Simulation summary

PtPdSi2 (space group P21/m) by r²SCAN => average DOS within approximately ±0.4 eV of the Fermi level 0.247 states/eV per atom
NbWMo2S8 (space group Pmm2) by vdW-DF-C09 => average DOS within approximately ±0.4 eV of the Fermi level 0.301 states/eV per atom
ordered Hf0.75Zr0.25N (space group Pm-3m), O substitutional on N (next to 6 Hf), 1 in every 16 substituted by PBEsol => average DOS within approximately ±0.4 eV of the Fermi level 0.295 states/eV per atom
Ti2OSSe (space group P-6m2), neutral Ti vacancy (3-fold site), 30-atom simulation cell by r2SCAN+rVV10 => average DOS within approximately ±0.4 eV of the Fermi level 0.455 states/eV per atom
ZrSSe (space group P-6m2), I substituting for Se, 1 in 8 by PBE+D3(BJ) => average DOS within approximately ±0.4 eV of the Fermi level 0.311 states/eV per atom
Au (space group Im-3m) by PBE => average DOS within approximately ±0.4 eV of the Fermi level 0.285 states/eV per atom, C11 130.2 GPa, C12 139.6 GPa, C44 53.90 GPa
RuIrO4 (space group Cmmm), P substituting for O (next to 2 Ir and 1 Ru), under -1.5% of biaxial strain in the (100) plane ({110} on the underlying tetragonal axes), 1 in 16 by PBEsol => average DOS within approximately ±0.4 eV of the Fermi level 0.508 states/eV per atom
ZrN (space group Immm), biaxially strained by +3% in the (110) plane by PBE => average DOS within approximately ±0.4 eV of the Fermi level 0.333 states/eV per atom
BaHfFe2Si2 (space group P4mm), neutral Hf vacancy, 24-atom simulation cell by PBE => average DOS within approximately ±0.4 eV of the Fermi level 0.882 states/eV per atom, net spin magnetic moment per cell 0.018 Bohr magnetons, highest spin moment of any atom 0.005 Bohr magnetons, spin polarization near E_F -1.58 %
TlGaSeTe, As substitutional on Te in a sheet, 25% As doping by r²SCAN => average DOS within approximately ±0.4 eV of the Fermi level 0.138 states/eV per atom
MnS2 (space group Fd-3m) by PBE => average DOS within approximately ±0.4 eV of the Fermi level 0.358 states/eV per atom, highest spin moment of any atom 2.710 Bohr magnetons; vs measured: MnS2 (pyrite, Pa-3): ordered moment = 5 μB (for Mn)
ordered Ta0.25Nb0.75C (space group Pm-3m) by PW91 (remark: doubtful: the k-mesh, or the interpolation on it, may be too coarse) => average DOS within approximately ±0.4 eV of the Fermi level 0.352 states/eV per atom